Calculated properties

Compound & Space group & Functional & Remark & Result \\
\hline
hexagonal Ge6 Mn6 Sc1 & P6/mmm & DFT-r2SCAN & metallic, and in good metals electrons carry most of the heat & ratio of bulk modulus to shear modulus 1.38; speed of longitudinal sound waves 6.11 km s⁻¹; transverse sound velocity 3.71 km s⁻¹; mean sound velocity v_m 4.10 km s⁻¹; T_D 504 K; lower limit of lattice thermal conductivity 1.3 W/m-K \\
orthorhombic C8H8O4W & Aea2 & r2SCAN+rVV10 & - & valence-band separation E_v1 − E_v2 0.00 eV \\